When Rh3Ir4 (001) in I4/mmm (13.3 Å film) is calculated with r²SCAN, the work function φ is 4.96 eV. We ran HISS+SOC on Al2AgSrSi (100) in Imm2 (6.3 Å film) and found that its work function φ is 3.82 eV. We ran WC on a (110) thin film of MoWNbTa (about 9 Å thick) and found that its work function φ is 4.91 eV. When ZnLaAs2 (100) in P4/nmm (8.1 Å film) is calculated with GAM, the work function φ is 3.68 eV. We ran HSE06 on the (001) surface of Cu4MnSe4 in I-42m (11.1 Å film) (remark: doubtful: this k-mesh is coarse for a metal) and found that its work function φ is 4.76 eV. When NbCaB4 (11-20) in P6/mmm (7.7 Å film) is calculated with GGA-PBEsol, the work function φ is 3.60 eV. When the (100) surface of TiNbAu in P4/nmm (8.3 Å film) is calculated with LDA, the work function φ is 3.68 eV. When AlAuTi (11-20) in P-6m2 (8.7 Å film) is calculated with GGA-PBEsol, the work function φ is 4.61 eV.